First-principles data

Within r²SCAN+rVV10, the Bi3SbS6 (001) surface in P21/m (terminated by S over Bi) is found to have an average surface energy of the two slab faces of 0.32 J/m^2 and a mean tensile surface stress averaged over in-plane directions of 0.2 N/m. the Cd5TeS4 (11-23) surface in R3m (terminated by Te over Cd and, on the other side, terminated by Cd over S, Cd, S, Cd, S, Cd and S) was studied in r²SCAN+rVV10, where its average surface energy of the two slab faces equals 0.54 J/m^2 and its mean tensile surface stress averaged over in-plane directions equals 0.1 N/m. Within r²SCAN, the Sr2Pt3AuSi4 (101) surface in P-4m2 (terminated by AuSi over PtSi and, on the other side, terminated by 2 Sr over PtSi) is found to have an average surface energy of the two slab faces of 1.15 J/m^2 and a mean tensile surface stress averaged over in-plane directions of 1.4 N/m. the full-Heusler LuNi2Sn (100) surface (terminated by 2 Ni over LuSn and, on the other side, terminated by LuSn over 2 Ni) was studied in r²SCAN, where its average surface energy of the two slab faces equals 1.65 J/m^2 and its mean tensile surface stress averaged over in-plane directions equals 1.4 N/m. the Al2SnTe (101) surface in I-42d (terminated by a half-occupied layer of Al over Te) was studied in r²SCAN+rVV10, where its average surface energy of the two slab faces equals 0.76 J/m^2, its ESS − EV (filled surface states) equals 0.26 eV, its surface LUMO depth below the bulk conduction band minimum equals 0.61 eV and its mean tensile surface stress averaged over in-plane directions equals 0.9 N/m. The (11-20) surface of TmNi2Al3 in P6/mmm (ending in Tm3Ni2Al over 2 Al and, on the other side, ending in 2 Al over Al) was studied in r²SCAN, where its average surface energy of the two slab faces equals 1.82 J/m^2 and its mean tensile surface stress averaged over in-plane directions equals 1.1 N/m. the LaAl (110) surface in Cmcm (terminated by a half-occupied layer of La over La and, on the other side, terminated by a half-occupied layer of La over Al) was studied in r²SCAN, where its average surface energy of the two slab faces equals 1.15 J/m^2 and its mean tensile surface stress averaged over in-plane directions equals 0.9 N/m. the Mn8N (101) surface in I4/mmm (terminated by N over 3 Mn and, on the other side, terminated by 3 Mn over Mn) was studied in r²SCAN, where its average surface energy of the two slab faces equals 1.45 J/m^2 and its mean tensile surface stress averaged over in-plane directions equals -0.2 N/m. Within r²SCAN, the HoCu4Cd (100) surface in F-43m (terminated by Ho over 2 Cu and, on the other side, terminated by 2 Cu over Cd) is found to have an average surface energy of the two slab faces of 1.60 J/m^2 and a mean tensile surface stress averaged over in-plane directions of 1.6 N/m. Within r²SCAN, the simple cubic BaBiO3 (100) surface (terminated by BaO over BiO2 and, on the other side, terminated by BiO2 over BaO) is found to have an average surface energy of the two slab faces of 0.74 J/m^2 and a mean tensile surface stress averaged over in-plane directions of 1.3 N/m. Within r²SCAN, the VGe2 (10-10) surface in P6222 (terminated by a half-occupied layer of Ge over V and, on the other side, terminated by a half-occupied layer of Ge over Ge) is found to have an average surface energy of the two slab faces of 1.33 J/m^2 and a mean tensile surface stress averaged over in-plane directions of 0.9 N/m. Within r²SCAN, the Ca5Ge3 (101) surface in I4/mcm (terminated by Ca over Ca and Ge and, on the other side, terminated by Ca over Ge) is found to have an average surface energy of the two slab faces of 0.88 J/m^2 and a mean tensile surface stress averaged over in-plane directions of 0.6 N/m. the Sr8Fe3N8 (100) surface in C2/m (terminated by a half-occupied layer of Sr over N and Sr and, on the other side, terminated by a half-occupied layer of Sr over SrN) was studied in r²SCAN, where its average surface energy of the two slab faces equals 0.92 J/m^2 and its mean tensile surface stress averaged over in-plane directions equals 0.3 N/m. Within r²SCAN, the Ti3Ta3Si4 (011) surface in Amm2 (terminated by Si over Ti, Ti, Si, Ta, Si and Ta and, on the other side, terminated by Ta over Si and Ti) is found to have an average surface energy of the two slab faces of 2.69 J/m^2 and a mean tensile surface stress averaged over in-plane directions of 1.7 N/m. the B20 FeGe (111) surface in P213 (terminated by a half-occupied layer of Fe over Ge) was studied in r²SCAN, where its average surface energy of the two slab faces equals 1.25 J/m^2 and its mean tensile surface stress averaged over in-plane directions equals 1.6 N/m. Within r²SCAN, the (11-20) surface of Zr6FeGa2 in P-62m (ending in Zr over 2 Zr and, on the other side, ending in 2 Zr over FeGa2) is found to have an average surface energy of the two slab faces of 1.65 J/m^2 and a mean tensile surface stress averaged over in-plane directions of 1.1 N/m.